monoclinic HfO2 [P21/c], Lu on Hf's site next to Sc on Hf's site, charge -1, spin 1/2, about C1 symmetry, nucleus: Hf with 7 O at 2.04 to 2.23 Å, 2.2 Å from the atom with the most spin / PBEsol on HSE06 geometries (remark: this charge is never the stable one; the isotropic part lacks core polarization) / isotropic ¹⁷⁷Hf hyperfine coupling a: -12.7 MHz / axial ¹⁷⁷Hf hyperfine coupling b (A∥ = a + 2b): -0.38 MHz
Q³ α-cristobalite SiO₂(101) surface (4.9 SiOH nm⁻²), band of the Si-O stretch of O bonded to Hf and Si (mixed with the Hf-O stretch of O bonded to Hf and Si; one mode per cell) at the reacting site after the step O-HfCl(OH)2* + H2O → O-Hf(OH)3* + HCl (earlier: HfCl4 binds at O-H and loses Cl as HCl, then H2O replaces the grafted group's Cl with OH, releasing HCl (twice)), cell area 1.6 nm² / GGA-PBEsol (remark: the product may have lower forms) / mean length of the stretching bonds: 1.619 Å
amorphous HfO2 on amorphous In2O3, In atom (bonded to 5 O at 2.08 to 2.31 Å and 1 S at 2.69 Å; bonded to the added S; 1.1 Å into the amorphous HfO2 from the interface) at an O vacancy with added S (charge +2; 2.6 Å into the amorphous HfO2 from the interface) in a stack / HSE06 ΔSCF (remark: atoms' shifts narrowly missed their lab check; one small model of the interface; includes a wider rearrangement of the stack) / core-level In 3d binding-energy shift (relative to the same atom without the defect): 0.21 eV
clean (111) surface of palladium, Hf atom (bonded to 3 N and 5 C) of intact adsorbed HfCp(NMe2)3, surface coverage 0.95 nm⁻² / r²SCAN ΔSCF on r²SCAN+rVV10 geometries (remark: not checked against measurements; less sure for a transition metal in a compound) / core-level Hf 4f7/2 binding-energy shift (relative to Hf bonded to 3 N and 5 C in gaseous HfCp(NMe2)3, after adding the adsorbate-free surface's work function): 0.88 eV / initial-state part of the Hf 4f7/2 shift (relative to Hf bonded to 3 N and 5 C in gaseous HfCp(NMe2)3, after adding the adsorbate-free surface's work function): 3.13 eV / final-state (screening) part of the Hf 4f7/2 shift (relative to Hf bonded to 3 N and 5 C in gaseous HfCp(NMe2)3, after adding the adsorbate-free surface's work function): -2.25 eV
bare (010)-oriented β-Ga₂O₃ surface, Al atom (in AlCl2; bonded to 2 Cl, and to 2 O of the surface) of reacted AlCl3 (split into AlCl2 (on Ga and O) and Cl (on Ga)), surface coverage 0.73 nm⁻² / HSE06 ΔSCF on r²SCAN+rVV10 geometries (remark: its lab check passed, but had no case like this; the surface is metastable, as it has a lower form; its calibration, in a metal, may not carry over; other products may be lower) / core-level Al 2p3/2 binding energy (from the vacuum level of the adsorbate-free surface, calibrated to one measured line): 80.81 eV
ZrSiO4 [I41/amd], interstitial Sb, in the lowest form on its migration path / HSE (remark: not checked against measurements) / relaxation volume (charge +3, Fermi level at the valence band top): 24.6 Å³ / relaxation volume (charge +3, Fermi level at the conduction band bottom): 37.8 Å³
gas-phase protolysis Nb((CH3)3CN)(N(CH3)2)3 + N2H4 → Nb((CH3)3CN)(N(CH3)2)2(NH2NH) + HN(CH3)2 / PBE0-D3(BJ)//ωB97X-D3(BJ) (remark: the same calculation in ωB97M-V missed its lab check on transition metals' reaction enthalpies) / reaction enthalpy at 298 K: -20.7 kJ/mol
lone ruthenium atom on copper (111) carrying 25% of a monolayer of chlorine / GGA-PBEsol (remark: not checked against measurements; the search for paths was incomplete; a lower route may have been missed; a lower site may have been missed; the adatom is metastable, as it's lower once it enters or rearranges the surface; the added element's arrangement is assumed) / hopping diffusion barrier in the easiest direction: 0.426 eV
(101) ZnF₂, reaction Zn(hfac)* + F* + Hhfac(g) → Zn(hfac)2* + HF(g) at a top Zn atom (originally bonded to 5 F), 1.32 nm² surface cell / HSE06-D3(BJ)//r²SCAN+rVV10 (remark: not checked against measurements; a state may be metastable) / reaction energy of the ligand's uptake: -0.09 eV
β-Si₃N₄(0001) functionalized with NH₂ at 6.0/nm² and NH at 6.0/nm², band of the bend of NH bonded to two Si (mixed with the antisymmetric Si-N stretch of NH bonded to two Si; the 2nd highest in wavenumber of 3 such; one mode per cell) at the reacting site after the step N-H* + B2H6 → N-B2H5* + H2, cell area 1.5 nm² / GGA-PBEsol (remark: not checked against measurements; the product may have lower forms) / infrared intensity (per cell, field normal to the surface): 13 km/mol
clean (110) surface of GaP, etch step (*P)2(*PH)GaBr → the surface without it + GaBr(g) (GaBr leaving; once the site has reacted with 1 HBr), 1.25 nm² surface cell / RPBE//r²SCAN+rVV10 (remark: not checked against measurements; it's only for a move to another site) / reaction energy (to the adsorbed products, before desorption): 1.33 eV
bilayer of GaSe-type Ga2SSe (S-Ga-Ga-Se from the bottom) on ZrS2 midway between AbC AccA and AbC BaaB stacking, bottom-up stacking notation, uppercase anions, strained into a commensurate 1×1 cell / rev-vdW-DF2 (remark: not checked against measurements; sensitive to the choice of valence shells) / energy relative to AbC AccA stacking: 18.66 meV per unit cell / interlayer spacing between the facing atomic planes: 3.139 Å
the gas-phase protolysis Al(CH3O)(CH3)2 + CH3OH → Al(CH3O)2(CH3) + CH4 / CCSD(T)//ωB97X-D3(BJ) (remark: the same calculation in ωB97M-V missed its lab check on activation energies) / activation enthalpy at 298 K (from separated reactants, singlet path): -12.6 kJ/mol
bare SnO₂(110) in the rutile structure, ordered monolayer of the amine C10H6F17N (R-NH2 → RNH2*, R = 1H,1H,2H,2H-perfluorodecyl), grafting density 3.11 molecules/nm², 2 per simulation cell / rev-vdW-DF2 (remark: this kind of calculation missed its lab check; sensitive to the slab's thickness) / monolayer thickness (from the uncoated surface's top atom to the molecules', not counting H): 11.3 Å
GaN [P63mc], ordered alloy with Sc on 1 of 8 Ga sites, wurtzite structure, neutral Ga7ScN8 cell of symmetry P3m1, in tension along [0001], other stresses relaxed / GGA-PBEsol (remark: not checked against measurements; earlier instabilities weren't tested) / ideal tensile strength (first peak of the true stress): 29.6 GPa / engineering tensile strain at the peak stress: 13.8 % / change in the ideal tensile strength from the pure host's: -11.8 %
hexagonal NbB₂ (niobium diboride) [P6/mmm], Tiᵢ / optB86b-vdW on r²SCAN geometries (remark: not checked against measurements; it pushes an atom of B off its site) / solution energy (against bulk Ti): 9.07 eV
Si–N bond scission by N(CH₃)₄⁺/OH⁻ in water for the Si(NH₂)₂(OH)-N(SiH₃)₂ cluster model of silicon nitride, associative route in 1 M pre-associated etchant with 3 extra explicit solvent waters / ωB97M-V/SMD//B3LYP-D4 (remark: this method missed its lab check; ωB97M-V's Si-N barriers are far below those from measured etch rates) / gas-phase electronic part of the Gibbs energy barrier at 25 °C: 23.2 kJ/mol / continuum solvation part of the Gibbs energy barrier at 25 °C: 25.0 kJ/mol / zero-point part of the Gibbs energy barrier at 25 °C: 2.7 kJ/mol / thermal enthalpy part of the Gibbs energy barrier at 25 °C: -4.1 kJ/mol / entropic (-TΔS) part of the Gibbs energy barrier at 25 °C: 10.4 kJ/mol
otherwise H-covered Si(001)-2×1, band of the symmetric Ge-Si stretch of Si bonded to two Cl and two Ge (mixed with the symmetric Si-Cl stretch of Cl bonded to Si; one mode per cell) at the reacting site after the step SiCl2(g) → SiCl2* (at the two atoms of one dimer (bare Ge and bare Ge)), 2.4 nm² cell / GGA-PBEsol (remark: not checked against measurements; the product may have lower forms; less sure, as it couples to atoms that were held) / infrared intensity (per cell, field normal to the surface): 2.3 km/mol
HfZrO₄ (HZO) [Pc], C_O-V_O complex, polar orthorhombic phase, Hf and Zr in alternate (001) planes, charge +2, at a 3-fold site of O, C1 symmetry, local vibrational mode: the only one, an asymmetric Zr-C-Hf stretch / PBEsol at r²SCAN's lattice (remark: its lab check passed, but had no case like this; may lie within the host's longitudinal optical band) / harmonic wavenumber: 826 cm-1
Ga-Zn-O in the amorphous phase (Ga:Zn at. ratio 1:1), Zn atom (with a share of the trapped electrons; neighbours O at 1.97, 2.11 and 2.30 Å; nearest metal Ga at 2.44 Å; 2.33 Å from the defect) at interstitial H (charge -1; as a hydroxyl; nearest metals Zn at 2.2 Å, Zn at 2.3 Å, Ga at 2.4 Å, Ga at 2.5 Å and Zn at 2.6 Å) / LAK ΔSCF on r²SCAN geometries (remark: not checked against measurements; a learned potential made the glass; metals trap two of the electrons; includes a lasting rearrangement of the glass; without the cell's charged background, about 0.2 eV higher per unit of positive charge) / core-level Zn 2p binding-energy shift (relative to its element's mean in the defect-free film): 0.68 eV
initially clean Al(100) after adsorption of 6.3 S atoms per nm², reaction S(g) → S(surface), 1.27 nm² surface cell / rev-vdW-DF2//r²SCAN+rVV10 (remark: r2SCAN+rVV10 missed its lab check; a rebuilt layer, which a real surface needn't reach) / mean reaction energy (from zero up to this coverage): -5.09 eV
TS2 (aqueous Si–Ge cleavage by OH⁻, Si(GeH₃)(OH)F-GeH₃ cluster model of SiGe), 3 further explicit waters, etchant at 1 mol/L, associative path; at this point: Si-Ge breaks / ωB97M-V/SMD//B3LYP-D4 / Si-Ge Wiberg bond order (bond to the leaving group): 0.26 / intrinsic atomic orbital charge on the central Si: 1.51 e / intrinsic atomic orbital charge on the leaving Ge: -0.33 e
amorphous InGaZnO4 of low density (4.75 g/cm³), hydroxyl's O at interstitial H (charge -1; with two electrons trapped on metals) / r²SCAN (remark: such values missed their lab check; a learned potential made the glass; some sites may ionize in a larger cell; some sites aren't minima in HSE06; some sites include a lasting rearrangement of the glass; most sites are probably less stable than at charge +1) / size of the quadrupole coupling C_Q of ¹⁷O (mean over 34 sites): 6.11 MHz / size of the quadrupole coupling C_Q of ¹⁷O (lowest of 34 sites): 4.14 MHz / size of the quadrupole coupling C_Q of ¹⁷O (highest of 34 sites): 7.80 MHz / scatter (1σ) of the size of the quadrupole coupling C_Q of ¹⁷O (over 34 sites): 0.82 MHz
beta-silicon carbide, Mg_Si, 3C polytype, charge 0, spin 1, about C3v symmetry, nucleus: C with 3 Si at 1.82 Å and 1 Mg at 2.04 Å, 3.44 Å from the atom with the most spin / PBEsol on HSE06 geometries / isotropic ¹³C hyperfine coupling a: -1.15 MHz / axial ¹³C hyperfine coupling b (A∥ = a + 2b): -0.58 MHz / net spin on the atom (in its Voronoi cell): 0.020 electrons